1. electron-impact ion-pair formation from gas-phase PClBr2 giving PBr2⁺ and Cl⁻: B2GP-PLYP-D3(BJ)//ωB97X-D3(BJ) (remark: not checked against measurements) thermochemical reaction threshold ΔE(0 K) 8.02 eV
2. the gas-phase dissociative electron attachment e⁻ + CHFCl → CHCl⁻ + F: CCSD(T)//ωB97X-D3(BJ) (remark: not checked against measurements) thermochemical reaction threshold ΔE(0 K) 3.55 eV
3. gas-phase dissociative electron attachment e⁻ + MoO2Et → Mo(O)Et⁻ + O: CCSD(T)//ωB97X-D3(BJ) (remark: not checked against measurements; some of this molecule's thresholds have a large triples correction; a ground state's spin is unsure) thermochemical reaction threshold ΔE(0 K) 5.82 eV
4. gas-phase dissociative ionization e⁻ + MoCpCl(CO)2 → MoCp(CO)2⁺ + Cl + 2 e⁻: B2GP-PLYP-D3(BJ)//ωB97X-D3(BJ) (remark: not checked against measurements; a ground state's spin is unsure) thermochemical reaction threshold ΔE(0 K) 11.03 eV
5. the gas-phase dissociative ionization e⁻ + Nb(NtBu)(NEt2)3 → Nb(NtBu)(NEt2)2⁺ (rearranged) + NEt2 + 2 e⁻: ωB97M-V//ωB97X-D3(BJ) (remark: not checked against measurements) thermochemical reaction threshold ΔE(0 K) 9.14 eV
6. the gas-phase dissociative ionization e⁻ + PHMe2 → PMe2 + H⁺ + 2 e⁻: ωB97M-V//ωB97X-D3(BJ) (remark: not checked against measurements) thermochemical reaction threshold ΔE(0 K) 16.85 eV
7. gas-phase dissociative ionization e⁻ + GaHMe2 → GaMe2⁺ + H + 2 e⁻: PBE0-D3(BJ)//ωB97X-D3(BJ) (remark: not checked against measurements) thermochemical reaction threshold ΔE(0 K) 9.19 eV
8. dissociative electron ionisation of an isolated CHI3 molecule giving neutral CI3, H⁺ and 2 outgoing electrons: PBE0-D3(BJ)//ωB97X-D3(BJ) thermochemical reaction threshold ΔE(0 K) 17.33 eV
9. the gas-phase dissociative electron attachment e⁻ + WCl(NH2) → W(NH2) + Cl⁻: B2GP-PLYP-D3(BJ)//ωB97X-D3(BJ) (remark: not checked against measurements; a ground state's spin is unsure) thermochemical reaction threshold ΔE(0 K) 1.11 eV
10. the gas-phase dissociative ionization e⁻ + AlH(NH2) → Al(NH2) + H⁺ + 2 e⁻: B2GP-PLYP-D3(BJ)//ωB97X-D3(BJ) (remark: not checked against measurements) thermochemical reaction threshold ΔE(0 K) 15.31 eV
11. gas-phase dissociative ionization e⁻ + Me-amd → CH3NCCH3 + NMe⁺ (rearranged) + 2 e⁻, parent molecule: the neutral radical of the N,N'-dimethylacetamidinato ligand: CCSD(T)//ωB97X-D3(BJ) (remark: not checked against measurements) thermochemical reaction threshold ΔE(0 K) 11.02 eV
12. dissociative electron ionisation of an isolated PtOF2 molecule giving neutral PtOF, F⁺ and 2 outgoing electrons: ωB97M-V//ωB97X-D3(BJ) (remark: not checked against measurements; a ground state's spin is unsure) thermochemical reaction threshold ΔE(0 K) 19.96 eV
13. the gas-phase dissociative ionization e⁻ + SiMeI2 → SiMeI + I⁺ + 2 e⁻: ωB97M-V//ωB97X-D3(BJ) (remark: not checked against measurements) thermochemical reaction threshold ΔE(0 K) 12.08 eV
14. the gas-phase dissociative electron attachment e⁻ + SiCl2(C2H4) → SiCl(C2H4)⁻ + Cl: B2GP-PLYP-D3(BJ)//ωB97X-D3(BJ) (remark: not checked against measurements) thermochemical reaction threshold ΔE(0 K) 2.29 eV
15. electron-impact cracking of AsOF2 gas to AsF2⁺ + O + 2e⁻: PBE0-D3(BJ)//ωB97X-D3(BJ) (remark: not checked against measurements) thermochemical reaction threshold ΔE(0 K) 12.51 eV
16. the gas-phase ion-pair formation e⁻ + Mn(O2CH) → Mn⁺ + O2CH⁻ + e⁻: ωB97M-V//ωB97X-D3(BJ) (remark: not checked against measurements) thermochemical reaction threshold ΔE(0 K) 7.69 eV
17. gas-phase reaction e + Ag(N2) → Ag⁺ + N2 + 2e: B2GP-PLYP-D3(BJ)//ωB97X-D3(BJ) (remark: not checked against measurements) thermochemical reaction threshold ΔE(0 K) 7.57 eV
18. negative-ion formation pathway B(SH) + e⁻ → SH⁻ + B in the gas phase: ωB97M-V//ωB97X-D3(BJ) (remark: not checked against measurements) thermochemical reaction threshold ΔE(0 K) 1.91 eV
19. the gas-phase dissociative electron attachment e⁻ + NbMe3 → NbMe2⁻ + CH3: PBE0-D3(BJ)//ωB97X-D3(BJ) (remark: not checked against measurements; a ground state's spin is unsure) thermochemical reaction threshold ΔE(0 K) 2.06 eV
20. dissociative (e,2e) ionization of gas-phase SbO2(OH) to OH⁺ and neutral SbO2: B2GP-PLYP-D3(BJ)//ωB97X-D3(BJ) (remark: not checked against measurements) thermochemical reaction threshold ΔE(0 K) 15.83 eV
21. electron-induced ion-pair dissociation of gaseous ZrCl4(AsH3) into AsH3⁺ and ZrCl4⁻: PBE0-D3(BJ)//ωB97X-D3(BJ) (remark: not checked against measurements) thermochemical reaction threshold ΔE(0 K) 8.45 eV
22. the gas-phase ion-pair formation e⁻ + Ru(allyl)I(CO) → Ru(allyl)(CO)⁺ + I⁻ + e⁻: ωB97M-V//ωB97X-D3(BJ) (remark: not checked against measurements) thermochemical reaction threshold ΔE(0 K) 6.74 eV
23. gas-phase dissociative ionization e⁻ + Ni(EtCp)H → NiH + EtCp⁺ + 2 e⁻: PBE0-D3(BJ)//ωB97X-D3(BJ) (remark: not checked against measurements; a ground state's spin is unsure) thermochemical reaction threshold ΔE(0 K) 10.58 eV
24. the gas-phase dissociative ionization e⁻ + InClBr2 → InBr2⁺ + Cl + 2 e⁻: ωB97M-V//ωB97X-D3(BJ) (remark: not checked against measurements) thermochemical reaction threshold ΔE(0 K) 11.46 eV
25. electron-impact ion-pair formation from gas-phase RuOCl giving RuCl⁺ and O⁻: PBE0-D3(BJ)//ωB97X-D3(BJ) (remark: not checked against measurements; a ground state's spin is unsure) thermochemical reaction threshold ΔE(0 K) 11.37 eV
26. the gas-phase dissociative ionization e⁻ + Se(NCO)2 → Se(NCO) + NCO⁺ + 2 e⁻: CCSD(T)//ωB97X-D3(BJ) (remark: not checked against measurements) thermochemical reaction threshold ΔE(0 K) 14.19 eV
27. gas-phase DEA reaction CHI + e⁻ → CH⁻ + I: B2GP-PLYP-D3(BJ)//ωB97X-D3(BJ) (remark: not checked against measurements; a ground state's spin is unsure) thermochemical reaction threshold ΔE(0 K) 1.42 eV
28. IrO⁻ formation through loss of neutral OH in DEA to gaseous IrO(OH): PBE0-D3(BJ)//ωB97X-D3(BJ) (remark: not checked against measurements) thermochemical reaction threshold ΔE(0 K) 2.34 eV
29. the gas-phase dissociative electron attachment e⁻ + YCl3(OH2) → YCl3⁻ + H2O: CCSD(T)//ωB97X-D3(BJ) (remark: not checked against measurements) thermochemical reaction threshold ΔE(0 K) -0.35 eV
30. electron-impact ion-pair formation from gas-phase YCl3(OH2) giving YCl2(OH2)⁺ and Cl⁻: PBE0-D3(BJ)//ωB97X-D3(BJ) (remark: not checked against measurements) thermochemical reaction threshold ΔE(0 K) 7.68 eV
31. gas-phase dissociative ionization e⁻ + HfCl3(acac) → HfCl2(acac)⁺ + Cl + 2 e⁻, acac: acetylacetonato: B2GP-PLYP-D3(BJ)//ωB97X-D3(BJ) (remark: not checked against measurements) thermochemical reaction threshold ΔE(0 K) 10.43 eV
32. gas-phase ion-pair formation e⁻ + TiCp(OMe)3 → Ti(OMe)3⁺ + Cp⁻ + e⁻: ωB97M-V//ωB97X-D3(BJ) (remark: not checked against measurements) thermochemical reaction threshold ΔE(0 K) 7.82 eV